Computed values

Compound  Space group  System  Method  Result  experiment
CoNiZnSn  P4mm  -2.4% biaxial strain in the (001) plane  PBEsol  magnetic moment 0.16 μB/atom  -
α-cadmium indium selenide  -  under uniaxial strain of -1.2% in the [100] direction  PBE0  theoretical electronic band gap 2.46 eV  unstrained CdIn2Se4 (α, P-42m): band gap = 1.55 eV (indirect, photoconductivity)
tribasic sodium phosphate (Na3PO4)  #121  -  r2SCAN  E_f -2.33 eV per atom  Na3PO4 (tetragonal, P-421c): formation enthalpy = -1917 kJ/mol, or -2.484 eV/atom (298 K)
ferroelectric SnPS3  -  -  rVV10  E_f -0.50 eV per atom  -
CsKAu2  P4/mmm  on the lattice of CsRbAu2  PBE  theoretical minimum direct band gap 1.668 eV  -
CsAgF2  #123  -  r²SCAN+D3(BJ)  electron effective mass m* 0.46 m₀  -
La5YO9  #156  -  LDA  volume 15.2 Å3/atom  -
CuPt-ordered GaAlAs2  -  under uniaxial strain of +3.6% in the [0001] direction  PBEsol  unit cell dimension a 3.996 Å; length of lattice vector c 20.40 Å; density 4.354 g/cc; avg. NN distance rNN 2.470 Å; shortest center-to-vertex distance in the Ga coordination polyhedron 2.473 Å; distance from gallium to the furthest atom in its first coordination sphere 2.517 Å  -
stannite Cu2MnSnSe4  I-42m  -  PBE  density 5.277 g/cc; avg. NN distance rNN 2.474 Å; unit cell dimension a 5.806 Å; length of lattice vector c 11.51 Å; average Se-site bond length (4 nearest neighbors) 2.510 Å  density = 5.43 g/cm³ (tetragonal, X-ray density), a = 5.762 Å (tetragonal)
In4Te2SeS  #156  -  PBE+D3(BJ)  E_f -0.38 eV per atom  -
ZnHgS2  #115  under uniaxial strain of +1.5% in the [100] direction  PBEsol  ΔE vs. the undeformed cell 0.901 meV per atom; uniaxial stress σ (positive in tension) 0.964 GPa  -
Ta2WS6  #8  (001) plane strained biaxially by -2%  PBE+D3(BJ)  unit cell dimension a 5.527 Å; unit-cell parameter b 9.574 Å; length of lattice vector c 6.236 Å; density 7.776 g/cc; avg. NN distance rNN 2.416 Å; shortest center-to-vertex distance in the S coordination polyhedron 2.408 Å  -
Sr2RuTiO6  #123  (001) plane strained biaxially by +1.6%  PBE  unit cell dimension a 3.994 Å; length of lattice vector c 7.871 Å; density 5.556 g/cc; avg. NN distance rNN 2.134 Å; shortest center-to-vertex distance in the Sr coordination polyhedron 2.777 Å; distance from strontium to the furthest atom in its first coordination sphere 2.831 Å  -
ZrGeSi2O8  C2  -4.5% biaxial strain in the (100) plane  PBEsol  volume 15.3 Å3/atom  -
lead nickel tungstate (Pb2NiWO6)  #87  -  r2SCAN  volume 12.5 Å3/atom  -
Mg5ZnO6  #187  -  r²SCAN+D4  directional harmonic mean hole mass ⟨1/mh*⟩⁻¹ 2.921 m₀  -
Sr2HfTiO6  Pmm2  +3% biaxial strain in the (001) plane  r2SCAN  unit cell dimension a 4.147 Å; unit-cell parameter b 8.210 Å; length of lattice vector c 3.989 Å; density 6.084 g/cc; avg. NN distance rNN 2.128 Å; shortest center-to-vertex distance in the Sr coordination polyhedron 2.739 Å  -
SnGeO2  -  sheet, +2.4% uniaxial strain along a shortest lattice vector  PBE  E_vac − E_VBM 5.40 eV  -
B2 RuAl  Pm-3m  at 6 GPa  PBE  DOS within ~0.2 eV of EF 0.780 states/eV per atom; average vF 5.641 10⁵ m/s  -
LaIn6  P4/nbm  -  PET-OMat-S (machine-learned potential)  volume 28.1 Å3/atom  -
K2ClBr  R-3m  +1.5% biaxial strain in the (0001) plane  HSE06@PBE  theoretical electronic band gap 5.82 eV  -
MgZnO2  #156  (0001) plane strained biaxially by +2%  rigid-ion Morse (force field)  ΔE vs. the undeformed cell 3.562 meV per atom; average in-plane stress (σxx + σyy)/2 (tensile > 0) 2.008 GPa  -
GeSi5N8  I-4  -  PBEsol  theoretical electronic band gap 3.56 eV  -
SiO2  I4/mmm  at 6 GPa  PBEsol  electron effective mass m* 0.62 m₀  SiO2 (amorphous): electron mass = 0.5 m_e (film, tunnelling effective mass, thermally grown thin oxide, Fowler-Nordheim tunnelling)